mBEEF predicts that Cd₃HgSe₄ (#38) has a calculated smallest direct gap of 0.595 eV.

HLE16 gives In₂Ga₂B₄AsP₇ (#1) (P1 configuration, 17% heteroatomic pairs) (remark: doubtful: a label or description may not fit the structure that was computed) a calculated smallest direct gap of 1.076 eV.